crystal  space group  method  formation energy [eV/atom]
Zr4GeC2Bi  P-6m2, hexagonal  r²SCAN  -0.8
RbNaCd2Sb2  P-3m1, trigonal  r²SCAN+rVV10  -0.5
Ni4Pd2Pt3  C2/m, monoclinic  r²SCAN  0.0
SrNi3Zn2  P6/mmm, hexagonal  r²SCAN  -0.2
C4H8Li2O8  P-1, triclinic  r²SCAN+rVV10  -1.1
Ca2AgSi3  Fmmm  r²SCAN  -0.5
KCaNb2O6F  Imma  r²SCAN  -3.1
Nb3As  P42/n, tetragonal  r²SCAN  -0.5
K2LaSmSe4  P2/m, monoclinic  r²SCAN+rVV10  -2.1
C9H11N3O2S  P-1, triclinic  r²SCAN+rVV10  -0.2
Pd12AuB4  Im-3, cubic  r²SCAN  -0.2
NbFe4Sn  F-43m  r²SCAN  0.0
Pt2GaSb  P-6m2, hexagonal  r²SCAN  -0.6
CaMgBiI  R-3m  r²SCAN+rVV10  -1.1
La6CoRu2Au  R3  r²SCAN  -0.3
BaAgMgCl6  C2  r²SCAN+rVV10  -1.9